Al2AsSb (Cm), Te substituting for Sb (site 2 of 3), 1 in 8; r²SCAN (remark: doubtful); DOS near E_F (about ±0.4 eV) 0.241 states/eV per atom
ScZrRuAg (P4mm); vdW-DF3-opt1 (remark: doubtful: it includes the strain energy of another functional's geometry); ΔE_f -0.44 eV atom⁻¹
Y2Sc4Ge3O2 (I4/mmm); HSE; DOS near E_F (about ±0.4 eV) 0.421 states/eV per atom
C15 TiCr₂, tantalum atom occupying a chromium lattice site, 1 in every 16 substituted; GGA-PBEsol; DOS near E_F (about ±0.4 eV) 0.718 states/eV per atom
ScBiS₃ (P2₁/m), (100) facet, 18.3 Å slab; GGA-PBEsol; surface energy per unit area 0.60 J m⁻²
CsBr₂ (C2/m); HSE; Voigt–Reuss–Hill shear modulus 2.53 GPa; Hill-averaged Young's modulus 6.90 GPa; Voigt-Reuss-Hill Poisson ratio ν_VRH 0.364; aggregate compressional wave velocity V_P 1.877 km/s; transverse sound velocity v_t of the polycrystalline aggregate 0.868 km/s; elastic-constant Debye temperature T_D 79.95 K
Y₂Pt₃PdGa₄ (C222), aluminum atom occupying a gallium lattice site (site 2 of 3), 1 in every 12 substituted; PET-OMAD-S (machine-learned potential); substitution energy E_sub -0.42 eV
Mg₄IrRhSn₂ (P6̄m2), neutral tin vacancy (next to 3 Rh), supercell size: 32 atoms; HSE; DOS near E_F (about ±0.4 eV) 0.364 states/eV per atom
InI₂ (Pnna), (001) facet, 16.6 Å slab; PET-OMAD-S (machine-learned potential); surface energy per unit area 0.04 J m⁻²
ordered In₀.₂Ga₀.₈Sb (I4̄); r²SCAN+rVV10; calculated largest E_g near the Fermi energy 0.301 eV; calculated E_gap (HOMO-LUMO) 0.301 eV
Ti₂Ru (I4/mmm); PET-OMat-S (machine-learned potential); mean atomic volume 15.3 Å3/atom
AsP₃Se₆ (Cm); r²SCAN+D3(BJ); electron band mass 0.15 m0
ZrSc₃N₄ (Pm3̄m), neutral nitrogen vacancy (next to 4 Sc and 2 Zr), 32-atom host supercell, chemical potentials taken from the elemental phases; r²SCAN; formation enthalpy 4.53 eV
Bi (P6₃/mmc), (101̄1) facet, 7.7 Å slab; HSE (remark: doubtful: it includes the strain energy of another functional's geometry); surface energy per unit area 0.45 J m⁻²; vs measured: Bi (phase not stated): mean surface energy 0.55 J/m² (523 K, approximate value)
SnSe₂, isolated sheet; r²SCAN; ionization potential (IP) 6.36 eV
infinite-layer SrCuO₂; DFT-LDA (remark: doubtful: the cells may be in different spin or electronic states, so their differences needn't come from the stated change); DOS near E_F (about ±0.4 eV) 0.274 states/eV per atom
K₂MnI₅ (I4mm), (100) facet, 12.5 Å slab; vdW-DF; E_vac − E_CBM 5.43 eV
Mg₂FeGa₃ (Cmcm); GGA-PBEsol; magnetic moment 0.21 μ_B/atom
Ta₁₂Cr (R3̄m); r²SCAN; cell length a 5.421 Å; c-axis length 27.70 Å; density ρ 15.71 g/cm3; average nearest-neighbor distance 2.673 Å; shortest nearest-neighbor distance 2.538 Å
TiTa₂NbC₄ (I4̄m2), (100) facet, 4.4 Å slab; HSE12s; calculated band gap E_g 0.00 eV
Fe2Pd6Cu (Fmmm), (100) surface, 3.9 Å film; GGA-PBEsol; surface energy per unit area 1.96 J m⁻²
La₂CuMn₃Ge₄ (P4̄m2), neutral germanium on the manganese site (site 3 of 3), 30-atom host supercell, chemical potentials taken from the elemental phases; PET-OMat-S (machine-learned potential); formation enthalpy 0.51 eV
TaWN (P4/nmm); GGA-PBEsol; C33 591.2 GPa; C44 157.5 GPa; Voigt-Reuss-Hill Poisson ratio ν_VRH 0.265; aggregate compressional wave velocity V_P 5.922 km/s; transverse sound velocity v_t of the polycrystalline aggregate 3.349 km/s; elastic-constant Debye temperature T_D 481.0 K
Ir3Ge (I4/mcm), (101) surface, 4.4 Å film; r²SCAN+SOC; DOS near E_F (about ±0.2 eV) 0.942 states/eV per atom